tetragonal CoCu2Ti (P4mm)
functional: GGA-PBEsol
cell volume per atom: 12.1 Å³ per atom